Calculated properties

formula; symmetry; case; method; computed direct band gap [eV]
anti-K2NiF4-type Ca₄As₂O; -; +1.5% biaxial strain in (100), no Poisson relaxation; DD-r2SCANH; 2.445
C₈H₁₀N₁₄O₄; P-1, #2; +1% equibiaxial strain in (001); HSE06+D3; 3.456
Pb2SnZr3O9; P4/mmm; on the lattice of Pb2SnTi3O9; r2SCAN; 2.448
Ti₂ZrBa₃O₉; Amm2, #38; under an applied pressure of 12 GPa; evGW0@r2SCAN; 4.161